Computed values

Formula, Symmetry, System, experimental value, Theory, Result
ordered Mg₀.₅Cd₀.₂₅Zn₀.₂₅O, "P4mm, #99", -, -, DFT (PBEsol), unit-cell edge length a 3.107 Å; c-axis lattice parameter 8.784 Å; ρ_calc 5.688 g/cm3; nearest-neighbor distance averaged over all atoms 2.095 Å; shortest nearest-neighbor distance 2.030 Å
AlBNP, P-6m2, -, -, PBE+D3(BJ), unit-cell edge length a 3.158 Å; c-axis lattice parameter 6.522 Å; ρ_calc 2.440 g/cm3; nearest-neighbor distance averaged over all atoms 1.823 Å; P–neighbour distance averaged over the 3 closest atoms 1.823 Å
VNbO₄, "Imm2, #44", -, -, DFT (PBE), unit-cell edge length a 3.999 Å; b 6.218 Å; c-axis lattice parameter 8.727 Å; ρ_calc 3.181 g/cm3; nearest-neighbor distance averaged over all atoms 1.875 Å; shortest nearest-neighbor distance 1.837 Å
InBr, "Cmcm, #63", "Cl atom occupying a Br lattice site, 1-in-12 replacement", -, rev-vdW-DF2, unit-cell edge length a 4.491 Å; b 12.33 Å; c-axis lattice parameter 4.617 Å; average distance from the impurity site to the 5 nearest atoms 3.132 Å; volume change per atom -0.730 %
WGeSi, "I4mm, #107", "Ti atom occupying a W lattice site, 1-in-9 replacement", -, DFT (PBE), unit-cell edge length a 3.287 Å; c-axis lattice parameter 8.107 Å; average distance from the impurity site to the 10 nearest atoms 2.687 Å; volume change per atom 0.378 %
BaPb3, Pm-3m, -, "BaPb3 (Mg3In type, R-3m): density = 9.62 g/cm³ (single crystal, X-ray density, single-crystal X-ray diffraction)", r2SCAN meta-GGA, unit-cell edge length a 5.108 Å; ρ_calc 9.457 g/cm3; nearest-neighbor distance averaged over all atoms 3.612 Å; Ba–neighbour distance averaged over the 12 closest atoms 3.612 Å
Zn2HgSeTe2, I-4m2, "Al substituting for Hg, 1 in 5", -, DFT (PBEsol), unit-cell edge length a 4.286 Å; average distance from the impurity site to the 4 nearest atoms 2.645 Å; volume change per atom -0.179 %
ordered Zr₀.₅Ti₀.₅O₂, "P2₁/m, #11", -, "Zr0.5Ti0.5O2 (orthorhombic, Pbcn): density = 5.15 g/cm³ (theoretical density from unit cell)", DFT (PBEsol), unit-cell edge length a 6.176 Å; b 3.623 Å; c-axis lattice parameter 6.686 Å; ρ_calc 4.954 g/cm3; nearest-neighbor distance averaged over all atoms 1.905 Å; lattice angle β of the conventional cell 114.5 deg